First-principles data

According to r²SCAN, Zr12Si8SeS3 in P-1 has an E_f of -1.2 eV/atom. At the HSE06 level, Al7GaMn3CaTe16 in P1 shows a maximum local moment m_max of 4.52 Bohr magnetons and a volume magnetization μ0M of 0.00 T. At the r²SCAN level, SrAl2ThO6 in P4/mmm shows a mass density of 7.26 g/cm3, an E_hull (compound itself excluded from the hull) of 32 meV atom⁻¹ and a cohesive energy Ec of 6.75 eV/atom. At the HSE06 level, VNa3Se4 in R3c shows a computed band gap of 1.5 eV. According to r²SCAN+U, UCoSrBaO6 in P-1 has a minimum splitting between the top two valence bands near the VBM of 0.00 eV and a splitting between the spin-up and spin-down valence band maxima of 0.00 eV. At the r²SCAN+rVV10 level, Ni2Se3 in Pbcn (remark: the magnetic order is undecided) shows a net spin moment of 0.0 μB per atom. At the HSE06 level, BaSr2(O2)3 in C2/m shows a computed band gap of 4.2 eV. At the r²SCAN level, S3O9 in R3m shows a modulus of rigidity (G) of 2 GPa and a Young's modulus (Y) of 5 GPa.